Simulation summary

At the r2SCAN on a learned potential's paths level, V_O migration in anti-ThCr2Si2-type BiLa2O2 (path: the easiest) shows a migration barrier of 0.93 eV.

At the DFT-r2SCAN level, B migration by the vacancy mechanism in SiC (4H, on C's site, paired with a vacancy of C, charge -1) (remark: this method missed its lab check) shows a migration barrier (within the (0 0 1) plane) of 4.20 eV.

At the RPA+ on HSE06's orbitals level, interstitial nickel (Ni_i) diffusion in zinc-blende indium(III) phosphide (q=0) shows a migration barrier (in all three dimensions) of 0.74 eV.

According to RPA+ on r2SCAN's orbitals, interstitial tungsten (W_i) diffusion in zinc-blende gallium(III) arsenide (q=+2, unpaired electrons: 2) (remark: The search reached its limit of time before it had tried every likely hop, so a lower path is likelier than usual; If the spin changes on the way, to 4 unpaired electrons, the barrier in r2SCAN could be as low as 1.17 eV; If the spin changes on the way, to 4 unpaired electrons, the barrier in HSE06 could be as low as 1.24 eV) has a migration barrier (in all three dimensions) of 1.68 eV.

According to DFT-HSE06, Ni migration by the interstitial mechanism in MgO (rock-salt, charge +2, unpaired electrons: 2) (remark: this method missed its lab check) has a migration barrier (in all three dimensions) of 0.29 eV.

According to RPA+ on r2SCAN's orbitals, interstitial zirconium (Zr_i) diffusion in zinc-blende gallium(III) antimonide (q=+1, unpaired electrons: 3) (remark: If the spin changes on the way, to 1 unpaired electrons, the barrier in r2SCAN could be as low as 1.47 eV) has a migration barrier (in all three dimensions) of 1.94 eV.

At the RPA+ on HSE06's orbitals level, interstitial hydrogen (H_i) diffusion in bixbyite yttrium(III) oxide (q=+1) (remark: this method missed its lab check) shows a migration barrier (in all three dimensions) of 1.03 eV.

At the DFT-HSE06 level, interstitial hafnium (Hf_i) diffusion in diamond-cubic carbon in Fd-3m (q=+1, unpaired electrons: 1) (remark: In r2SCAN a form with the displaced host atom further from the guest, or the host further rearranged, lies up to 1.2 eV below the lowest compact form) shows a migration barrier (in all three dimensions) of 2.50 eV.